TlYTe2 (space group R-3m, rhombohedral) was studied in r²SCAN+rVV10 (remark: without LO-TO splitting), where its highest-frequency Γ mode without LO–TO splitting equals 178 cm^-1.
CuCrO2 (space group P63/mmc) was studied in r²SCAN+U and HSE06, where its electronic dielectric constant equals 5.61, its ionic dielectric constant ε_ion equals 2.82, its index of refraction equals 2.37, its birefringence δ equals 0.272, its below-bandgap Fresnel reflectance equals 0.165 and its high-frequency polarizability α∞ equals 6.30 Å³ per formula unit.
Electrons in the conduction band of Bi3TaO7 (space group C2221, orthorhombic) was studied in r²SCAN with spin–orbit coupling, where its thermoelectric power at 900 K and a carrier density of 1e+18 cm⁻³ equals -751 μV K⁻¹, its thermoelectric power at 900 K and a carrier density of 1e+19 cm⁻³ equals -553 μV K⁻¹, its thermoelectric power at 900 K and a carrier density of 1e+20 cm⁻³ equals -354 μV K⁻¹ and its thermoelectric power at 900 K and a carrier density of 1e+21 cm⁻³ equals -158 μV K⁻¹.
Mobile holes (h⁺) in chalcopyrite GaAlP2 was studied in HSE06 with spin–orbit coupling, where its thermoelectric power at 600 K and a carrier density of 1e+18 cm⁻³ equals 650 μV K⁻¹, its thermoelectric power at 600 K and a carrier density of 1e+19 cm⁻³ equals 453 μV K⁻¹, its thermoelectric power at 600 K and a carrier density of 1e+20 cm⁻³ equals 260 μV K⁻¹ and its thermoelectric power at 600 K and a carrier density of 1e+21 cm⁻³ equals 96 μV K⁻¹.